| Compound | Case | Theory | Remark | 200 °C forward rate constant, log10(k/s⁻¹) | 300 °C forward rate constant, log10(k/s⁻¹) | 400 °C forward rate constant, log10(k/s⁻¹) | Common logarithm of the reaction probability per molecule striking the surface from the gas at 300 °C |
|---|---|---|---|---|---|---|---|
| the reaction Ni(CH2CHCH2)2* → Ni(CH2CHCH2)(CH2CHCH)* + H* on Ni/Si-terminated NiSi(111) precovered with 2.6 Si per nm² | 1.16 nm² cell | harmonic transition-state theory on RPBE//rev-vdW-DF2 | the barrier may be too low, as DFT didn't follow the whole path; may be too fast, as any rise to the separated fragments isn't counted | 0.0 | 2.2 | 3.8 | -12.0 |